r2SCAN run on InGaZnO4 (amorphous, low density, 5.53 g/cm³), In atom (bonded to 5 O and 1 H; to 6 O without the defect; 2.00 Å from the defect) at interstitial H (charge -1; as H on metal; nearest metals In at 2.0 Å, In at 2.0 Å, Zn at 2.4 Å, Zn at 2.9 Å and In at 3.1 Å) (remark: such values missed their lab check, which had only other elements; a learned potential made the glass; usually not the lowest form at this charge) finished: quadrupole coupling C_Q of ¹¹⁵In = -199 MHz, field-gradient asymmetry η = 0.46